Simulation summary

| crystal | symmetry | theory | remark | product ρλ of resistivity and mean free path (constant mean free path, xx, along a) [×10⁻¹⁶ Ω m²] | product ρλ of resistivity and mean free path (constant mean free path, yy, along b) [×10⁻¹⁶ Ω m²] | product ρλ of resistivity and mean free path (constant mean free path, zz) [×10⁻¹⁶ Ω m²] | product ρλ of resistivity and mean free path (constant mean free path, xz) [×10⁻¹⁶ Ω m²] | product ρλ of resistivity and mean free path (constant mean free path, averaged over directions) [×10⁻¹⁶ Ω m²] |
|---|---|---|---|---|---|---|---|---|
| Ni₃Sn₄ | C2/m | HSE06 | not checked against measurements | 20.0 | 10.1 | 16.7 | 4.25 | 13.9 |